{"formula": "bare W(110)", "case": "reaction Hf(OtBu)4 → C16H35HfO4* + H* (by C-H scission; Hf(OtBu)4 = tetrakis(tert-butoxo)hafnium) at a full inhibitor layer of bis(dimethylamino)dimethylsilane (bound by SiMe2(NMe2)2 → SiC4H12N* + C2H6N*; 1.3 per nm²), less one molecule per cell,, 1.48 nm² cell, gas at 10 Pa", "xc": "transition-state theory on rev-vdW-DF2//r2SCAN+rVV10", "remark": "not checked against measurements; assumes that the H is carried off; crowded by its periodic images; with estimated vibrations", "log10(net TOF / s⁻¹) at 150 °C, without competing reactions": -5.9, "log10(net TOF / s⁻¹) at 250 °C, without competing reactions": -6.2, "log10(net TOF / s⁻¹) at 350 °C, without competing reactions": -6.3}
{"formula": "a-Al2O3 (7.2 OH/nm²)", "case": "reaction O-[C3H9Si]* + Mo(NMe2)4 → O-Mo(NMe2)3* + [C3H9Si]NMe2 (Mo(NMe2)4 = tetrakis(dimethylamido)molybdenum) at a full inhibitor layer of (dimethylamino)trimethylsilane (bound by SiMe3(NMe2) + H* → SiC3H9* + C2H7N; 2.7 per nm²), less one molecule per cell,, 10 Pa gas pressure, 1.11 nm² cell", "xc": "transition-state theory on HSE06-D3(BJ)//r2SCAN+rVV10", "remark": "not checked against measurements; an unconfirmed saddle; one patch of a glass that a learned potential made; the separated products may be too high; the slab has a lower form; with estimated vibrations", "log10(net TOF / s⁻¹) at 150 °C, without competing reactions": -22.5, "log10(net TOF / s⁻¹) at 250 °C, without competing reactions": -19.0, "log10(net TOF / s⁻¹) at 350 °C, without competing reactions": -16.7}
{"formula": "bare Ru(0001)", "case": "reaction [C3H7O]* + Ru(EtCp)2 → EtCp* + [C3H7O]Ru(EtCp) (Ru(EtCp)2 = bis(ethylcyclopentadienyl)ruthenium) at a full inhibitor layer of isopropanol (bound by iPrOH → C3H7O* + ½ H2; 3.8 per nm²), 1.57 nm² cell, gas at 10 Pa", "xc": "transition-state theory on rev-vdW-DF2//r2SCAN+rVV10", "remark": "not checked against measurements; from a constrained structure, not a true saddle; the products lie above the transition state; the separated products may be too high; the top may be a constrained point on the way into the layer; with estimated vibrations", "log10(net TOF / s⁻¹) at 150 °C, without competing reactions": -20.5, "log10(net TOF / s⁻¹) at 250 °C, without competing reactions": -16.9, "log10(net TOF / s⁻¹) at 350 °C, without competing reactions": -14.4}
{"formula": "Cu(111) (clean surface)", "case": "reaction [C4H9S]* + Ta(NMe2)5 → NMe2* + [C4H9S]Ta(NMe2)4 (Ta(NMe2)5 = pentakis(dimethylamido)tantalum) at a full inhibitor layer of butanethiol (bound by BuSH → C4H9S* + ½ H2; 6.1 per nm²), less one molecule per cell,, 10 Pa gas pressure, 1.48 nm² cell", "xc": "transition-state theory on optB88-vdW//r2SCAN+rVV10", "remark": "not checked against measurements; a surface atom is drawn up, over an unknown barrier; an inhibitor lifts off the surface, over an unknown barrier; from a constrained structure, not a true saddle; includes a rearrangement of the surface; the final products' energy is unknown; the top may be a constrained point on the way into the layer; with estimated vibrations", "log10(net TOF / s⁻¹) at 150 °C, without competing reactions": -20.0, "log10(net TOF / s⁻¹) at 250 °C, without competing reactions": -16.5, "log10(net TOF / s⁻¹) at 350 °C, without competing reactions": -14.1}